[r2SCAN] Ca5Ga2Sn (space group I4/mcm): second-order elastic constant C11 = 56.9 GPa, second-order elastic constant C12 = 21.2 GPa, second-order elastic constant C13 = 26.0 GPa, second-order elastic constant C33 = 43.6 GPa, second-order elastic constant C44 = 26.0 GPa, second-order elastic constant C66 = 34.5 GPa
[r2SCAN] V3Al2C (space group P4_132) (remark: metallic, and in good metals electrons carry most of the heat): K/G = 1.53, longitudinal sound velocity vL = 8.68 km s⁻¹, transverse wave speed cT = 5.13 km s⁻¹, average sound velocity = 5.69 km s⁻¹, θD = 736 K, minimum lattice contribution to the thermal conductivity = 2.0 W/m-K
[r2SCAN + spin-orbit coupling] Ag3RhCl6 (space group P2_1/c): spin splitting ΔEVB = 0.00 meV, valence-band spin-splitting strength αv = 0.00 eV Å, spin-orbit-induced spin splitting in the conduction band = 0.00 meV, spin-splitting parameter α of the conduction band = 0.00 eV Å
[r2SCAN] FeRh5Al4 (space group P4/mmm): Bader volume averaged over Fe sites = 10.2 Å³, Bader volume averaged over Rh sites = 20.4 Å³, Bader volume averaged over Al sites = 5.0 Å³